Calculated properties

Calculations on O vacancy in Mg2OSe [Pmmn] with r2SCAN with HSE06 band edges (remark: further charges may be stable) yield an emission width at 300 K (hole capture at charge 0) of 0.55 eV.

Calculations on the (10-2) AgZnNiF6 surface [C2/c, #15] (terminated by F over 2 F, F, AgZnNi and 2 F) with r2SCAN+U yield an outer atoms move out from slab middle (F) of -1.38 Å.

With r2SCAN+rVV10, we obtain for AlSb2S4Br [C2/m, #12] an energy above hull of 28 meV/atom, a cohesive energy of 3.56 eV/atom, a density of 4.31 g/cm³ and a formation energy with spin-orbit coupling of -0.659 eV/atom.

Calculations on the (210) BiRhS surface [P2_13, #198] (terminated by Rh over Bi2S2) with r2SCAN yield an outer atoms move out from slab middle (Rh) of -1.30 Å.